First-principles data

MoOCl4 adsorbed on Mo(110) with an Cl precoverage of 5.3 nm⁻², supercell area of 1.12 nm² by r²SCAN+rVV10//rev-vdW-DF2 (remark: the same calculation in rev-vdW-DF2 missed its lab check on clean surfaces; the layer rearranges into a higher form than its reference, and a lower one may exist; it may split as it lands) → energy of adsorption (negative = exothermic) -5.10 eV